First-principles data

Task: estimate the r²SCAN with HSE06 band edges result for a Si dopant on a B site in monoclinic KBOF₂ (space group P2₁/c, No. 14) (at (0.35, 0.23, 0.87) on a 4e lattice site).
Answer: zero-phonon line for hole capture in charge state -1 5.56 eV, relaxation energy for hole capture in charge state -1 3.02 eV, luminescence peak if a centre of charge -1 captures a hole radiatively 2.54 eV and 300 K emission peak width (FWHM) for capture of a VBM hole by the -1 charge state 1.08 eV

Q: What does r²SCAN with HSE06 band edges give for Mn on Mg's site in Mg3TeO6 (space group R-3)?
A: The unpaired electron number in the q = +2 state is 3, the unpaired electron number in the q = +1 state is 4 and the unpaired electron number in the q = 0 state is 5.

Q: What does r²SCAN with HSE06 band edges give for the Ti self-interstitial in orthorhombic calcium titanate (space group Pnma, No. 62) (optimal growth conditions for forming the defect) (remark: further charges may be stable; By its imaginary polar vibration the perfect crystal would distort at 0 K, and these numbers are for the undistorted form)?
A: The formation energy (charge +4, Fermi level at VBM) is -11.54 eV and the formation energy (charge +3, Fermi level at VBM) is -8.03 eV.

Task: estimate the r²SCAN+rVV10 with HSE06 band edges result for a F dopant on a Te site in tetragonal Cu₂InAlTe₄ (space group I-4, No. 82) (optimal growth conditions for forming the defect) (remark: further charges may be stable).
Answer: formation energy (charge +1, Fermi level at VBM) 1.97 eV and formation energy (charge -1, Fermi level at VBM) 3.02 eV